Simulation summary

Task: estimate the r2SCAN+rVV10 on rescaled rev-vdW-DF2 geometries result for Si/Ti-terminated C54-TiSi2(131) with one Ti atom at 2.8 Å depth replaced by Ru (crystal axes a, b, c in order of increasing length) (remark: the same calculation in rev-vdW-DF2 missed its lab check on pure metals).
Answer: reaction energy ΔE for host + Ru(s) → Ru-substituted host + Ti(s) 0.56 eV and seg. energy (ref. like site at depth 4.6 Å, negative favors this site) 0.25 eV

Q: What does RPBE on rescaled rev-vdW-DF2 geometries give for Mo substituting for one Si atom at a depth of 2.5 Å in Si-terminated tetragonal WSi2(112) (remark: the same calculation in rev-vdW-DF2 missed its lab check on pure metals)?
A: The reaction energy ΔE for host + Mo(s) → Mo-substituted host + Si(s) is 1.74 eV and the seg. energy (ref. like site at depth 4.4 Å, negative favors this site) is -0.26 eV.

Task: estimate the RPBE on rescaled rev-vdW-DF2 geometries result for Hf in place of one Cu atom 3.7 Å below the Cu(110) surface (remark: the same calculation in rev-vdW-DF2 missed its lab check on pure metals).
Answer: reaction energy ΔE for host + Hf(s) → Hf-substituted host + Cu(s) 0.32 eV

Task: estimate the rev-vdW-DF2 result for a single substitutional Ni impurity in the surface plane of Ru(10-10) (remark: this method missed its lab check on pure metals).
Answer: E_f(Ni_Ru) referenced to solid Ru and FM bulk Ni -0.36 eV and seg. energy (ref. like site at depth 4.6 Å, negative favors this site) -0.68 eV

Q: What does BEEF-vdW on rescaled rev-vdW-DF2 geometries give for Ga in place of one Rh atom 4.3 Å below the Al/Rh-terminated RhAl(110) surface (remark: the same calculation in rev-vdW-DF2 missed its lab check on pure metals)?
A: The energy change on replacing one rhodium atom with gallium drawn from gaseous GaH3 less 3/2 H2, the removed atom going to solid rhodium is 1.70 eV.

Task: estimate the BEEF-vdW on rescaled rev-vdW-DF2 geometries result for Cl substituting for one Si atom at a depth of 4.4 Å in Si-terminated tetragonal MoSi2(112) (remark: the same calculation in rev-vdW-DF2 missed its lab check on pure metals).
Answer: substitution energy ΔE_sub (Cl source: HCl gas minus 0.5 H2, Si sink: solid Si) 4.03 eV

Q: What does RPBE on rescaled rev-vdW-DF2 geometries give for Hf substituting for one Ta atom at a depth of 1.2 Å in Si-terminated TaSi2(10-12) (remark: the same calculation in rev-vdW-DF2 missed its lab check on pure metals)?
A: The reaction energy ΔE for host + Hf(s) → Hf-substituted host + Ta(s) is -0.30 eV and the seg. energy (ref. like site at depth 4.2 Å, negative favors this site) is -0.37 eV.

Q: What does rev-vdW-DF2 give for Zr-substituted θ-CuAl2(001) (Al-terminated, one Al → Zr, site depth 2.3 Å) (remark: this method missed its lab check on pure metals)?
A: The reaction energy ΔE for host + Zr(s) → Zr-substituted host + Al(s) is -0.27 eV and the seg. energy (ref. like site at depth 4.7 Å, negative favors this site) is 0.24 eV.

Q: What does rev-vdW-DF2 give for a stepped Mo(321) slab with one S-for-Mo substitution in its topmost atomic plane (remark: this method missed its lab check on pure metals)?
A: The substitution energy of S for Mo (S referenced to gas-phase H2S minus H2, Mo to solid Mo) is -2.66 eV and the seg. energy (ref. like site at depth 4.0 Å, negative favors this site) is -3.78 eV.

Task: estimate the RPBE on rescaled rev-vdW-DF2 geometries result for substitutional Sn on one Si site 4.6 Å below the Si-terminated NiSi2(111) surface (remark: the same calculation in rev-vdW-DF2 missed its lab check on pure metals).
Answer: energy to substitute tin for silicon, with solid α-tin and solid silicon as reservoirs 1.27 eV

Task: estimate the r2SCAN+rVV10 on rescaled rev-vdW-DF2 geometries result for B in place of one Ru atom 1.3 Å below the Al-terminated RuAl(100) surface (B relaxes off the site) (remark: the same calculation in rev-vdW-DF2 missed its lab check on pure metals).
Answer: energy change on replacing one ruthenium atom with boron drawn from gaseous BH3 less 3/2 H2, the removed atom going to solid ruthenium 1.77 eV and seg. energy (ref. like site at depth 4.3 Å, negative favors this site) 0.40 eV

Q: What does BEEF-vdW on rescaled rev-vdW-DF2 geometries give for Al/Sc-terminated Al3Sc(111) with one Sc atom 2.6 Å below the surface replaced by Ni (remark: the same calculation in rev-vdW-DF2 missed its lab check on pure metals)?
A: The E_f(Ni_Sc) referenced to solid Sc and FM bulk Ni is 1.41 eV and the seg. energy (ref. like site at depth 4.9 Å, negative favors this site) is -0.45 eV.

Q: What does BEEF-vdW on rescaled rev-vdW-DF2 geometries give for Al substituting for one Nb atom at a depth of 4.1 Å in Si-terminated NbSi2(10-12) (remark: the same calculation in rev-vdW-DF2 missed its lab check on pure metals)?
A: The reaction energy ΔE for host + Al(s) → Al-substituted host + Nb(s) is 3.09 eV.

Q: What does BEEF-vdW on rescaled rev-vdW-DF2 geometries give for one silver atom incorporated at the ruthenium lattice site 0.2 Å below the ruthenium/silicon-terminated (110) surface of RuSi with the CsCl-type structure (remark: the same calculation in rev-vdW-DF2 missed its lab check on pure metals)?
A: The reaction energy ΔE for host + Ag(s) → Ag-substituted host + Ru(s) is 1.24 eV.

Task: estimate the DFT-r2SCAN result for silver in place of an tungsten atom in amorphous WN (unweighted average over sites) (remark: not checked against measurements; a learned potential made the glass).
Answer: substitution energy relative to bulk Ag and bulk W 2.20 eV

Task: estimate the RPBE on r2SCAN geometries result for copper in place of an zirconium atom in amorphous Cu50Zr50 (unweighted average over sites) (remark: not checked against measurements; a learned potential made the glass; only 1 site gave a value).
Answer: substitution energy relative to bulk Cu and bulk Zr 0.49 eV

Task: estimate the BEEF-vdW on rescaled rev-vdW-DF2 geometries result for substitutional Rh on one Si site 1.5 Å below the Si-terminated CoSi2(111) surface (remark: the same calculation in rev-vdW-DF2 missed its lab check on pure metals; the thin clean slab is slightly more stable with its upper planes slid).
Answer: reaction energy ΔE for host + Rh(s) → Rh-substituted host + Si(s) 0.59 eV and seg. energy (ref. like site at depth 6.1 Å, negative favors this site) 0.29 eV

Q: What does r2SCAN+rVV10 on rescaled rev-vdW-DF2 geometries give for a substitutional S impurity at a lattice site 4.3 Å beneath the (111) surface of Rh (remark: the same calculation in rev-vdW-DF2 missed its lab check on pure metals; the slab may have a lower magnetic state)?
A: The substitution energy of S for Rh (S referenced to gas-phase H2S minus H2, Rh to solid Rh) is 1.18 eV.

Q: What does rev-vdW-DF2 give for Ga substituting for one Co atom at a depth of 4.3 Å in Co/Si-terminated CoSi(100) (remark: this method missed its lab check on pure metals; the clean slab may be magnetic)?
A: The substitutional formation energy E_f (μ_Ga from gaseous GaH3 minus 3/2 H2, μ_Co from ferromagnetic solid Co) is 1.03 eV.

Q: What does DFT-r2SCAN give for Ag on Ta's site in amorphous Ta2N (mean over sites) (remark: not checked against measurements; a learned potential made the glass)?
A: The substitution energy relative to bulk Ag and bulk Ta is 2.52 eV.

Q: What does r2SCAN+rVV10 on rescaled rev-vdW-DF2 geometries give for substitutional S on one Al site 5.4 Å below the Al-terminated Al3Ti(110) surface (remark: the same calculation in rev-vdW-DF2 missed its lab check on pure metals; not fully relaxed)?
A: The substitution energy of S for Al (S referenced to gas-phase H2S minus H2, Al to solid Al) is 0.31 eV.

Task: estimate the RPBE on rescaled rev-vdW-DF2 geometries result for Al-terminated Al3Ta(110) with one Al atom in the surface plane replaced by S (remark: the same calculation in rev-vdW-DF2 missed its lab check on pure metals).
Answer: substitution energy of S for Al (S referenced to gas-phase H2S minus H2, Al to solid Al) 0.24 eV and seg. energy (ref. like site at depth 5.3 Å, negative favors this site) -1.90 eV

Task: estimate the BEEF-vdW on rescaled rev-vdW-DF2 geometries result for As in place of one Ti atom 2.2 Å below the TiN(100) surface (remark: the same calculation in rev-vdW-DF2 missed its lab check on pure metals).
Answer: energy change on replacing one titanium atom with arsenic drawn from gaseous AsH3 less 3/2 H2, the removed atom going to solid titanium 5.96 eV and seg. energy (ref. like site at depth 4.2 Å, negative favors this site) 0.04 eV

Q: What does r2SCAN+rVV10 on rescaled rev-vdW-DF2 geometries give for Si-terminated IrSi(011) with one Si atom in the surface plane replaced by O (off-site relaxation of O, indices for a cell with b < a < c) (remark: the same calculation in rev-vdW-DF2 missed its lab check on pure metals; a whole plane shifted sideways, so it may depend on the slab's size)?
A: The substitution energy of O for Si (O referenced to gas-phase H2O minus H2, Si to solid Si) is 3.01 eV and the seg. energy (ref. like site at depth 4.5 Å, negative favors this site) is -2.01 eV.

Q: What does rev-vdW-DF2 give for Zn in place of one Al atom 5.5 Å below the Al-terminated γ-TiAl(110) surface (indices of the four-atom cell) (remark: this method missed its lab check on pure metals)?
A: The reaction energy ΔE for host + Zn(s) → Zn-substituted host + Al(s) is 0.39 eV.

Q: What does r2SCAN+rVV10 on rescaled rev-vdW-DF2 geometries give for substitutional In on the Si site 3.5 Å below the Ni-terminated δ-Ni2Si(100) surface (unit cell with b < a < c) (remark: the same calculation in rev-vdW-DF2 missed its lab check on pure metals; the clean slab may be magnetic)?
A: The energy change on replacing one silicon atom with indium drawn from gaseous InH3 less 3/2 H2, the removed atom going to solid silicon is 0.03 eV.

Q: What does rev-vdW-DF2 give for Pt in place of one Al atom in the top plane of the Al/Ni-terminated NiAl(110) surface (remark: this method missed its lab check on pure metals)?
A: The reaction energy ΔE for host + Pt(s) → Pt-substituted host + Al(s) is 0.82 eV and the seg. energy (ref. like site at depth 4.2 Å, negative favors this site) is 0.20 eV.

Q: What does r2SCAN+rVV10 on rescaled rev-vdW-DF2 geometries give for S_Si in RhSi(011) (MnP type, Si termination, depth 2.6 Å) (unit cell with b < a < c) (remark: the same calculation in rev-vdW-DF2 missed its lab check on pure metals)?
A: The substitution energy of S for Si (S referenced to gas-phase H2S minus H2, Si to solid Si) is 1.66 eV.

Q: What does rev-vdW-DF2 give for S in place of one Mo atom 1.5 Å below the Si-terminated Mo3Si(110) surface (S relaxes off the site) (remark: this method missed its lab check on pure metals)?
A: The substitution energy of S for Mo (S referenced to gas-phase H2S minus H2, Mo to solid Mo) is 0.35 eV and the seg. energy (ref. like site at depth 4.1 Å, negative favors this site) is -1.17 eV.

Task: estimate the BEEF-vdW on rescaled rev-vdW-DF2 geometries result for O in place of one W atom 1.5 Å below the W(100) surface (O relaxes off the site) (remark: the same calculation in rev-vdW-DF2 missed its lab check on pure metals; metastable, as a structure with a displaced host atom lies over 1 eV lower).
Answer: substitution energy of O for W (O referenced to gas-phase H2O minus H2, W to solid W) 0.98 eV and seg. energy (ref. like site at depth 4.6 Å, negative favors this site) -2.70 eV

Task: estimate the BEEF-vdW on rescaled rev-vdW-DF2 geometries result for Ni in place of one Al atom in the top plane of the Al/Ir-terminated IrAl(110) surface (remark: the same calculation in rev-vdW-DF2 missed its lab check on pure metals).
Answer: E_f(Ni_Al) referenced to solid Al and FM bulk Ni 2.29 eV and seg. energy (ref. like site at depth 4.4 Å, negative favors this site) 0.03 eV

Task: estimate the rev-vdW-DF2 result for a substitutional C impurity at a lattice site 4.4 Å beneath the (111) surface of Ir (C shifts off the site during geometry optimization) (remark: this method missed its lab check on pure metals).
Answer: ΔEf(C_Ir) vs. CH4(g) − 2 H2(g) and solid Ir 4.57 eV